Calculated properties

Calculations on GePtS in Pmn2_1 with r2SCAN yield a formation energy per atom of -0.65 eV/atom.
With r2SCAN, we obtain for KNb2O6Sr in P4/mmm a formation energy per atom of -2.98 eV/atom.
With Boltzmann equation in PET-MAD, on a structure that the potential relaxed and DFT didn't, we obtain for IO2Ta in Cmcm (temperature: 300) a wave-like tunneling fraction of κ_L at 300 K from the Boltzmann transport equation with a machine learning potential of 1 %, a τ_4ph⁻¹/τ_tot⁻¹ for heat-carrying phonons at T = 300 K (machine-learned potential, Boltzmann equation) of 10 % and a MFP below which phonons contribute 50% of κ_lat at 300 K (ML potential, BTE) of 38.9 nm.
With r²SCAN+rVV10, we obtain for ClFNbO in C2 a formation energy per atom of -2.60 eV/atom.
Calculations on AlGaO6Te in P312 with r2SCAN yield an atomic volume of 10.0 Å³/atom.
With DD-r²SCANH with spin-orbit coupling, we obtain for delafossite LaCuO2 in R-3m a calculated VBM–CBM gap of 4.48 eV.
Calculations on NaPd2PtCd2 in P4/mmm with r2SCAN yield an atomic volume of 17.5 Å³/atom.
Calculations on Nb2BeGe2 in P4/mbm with r2SCAN yield an atomic volume of 15.6 Å³/atom.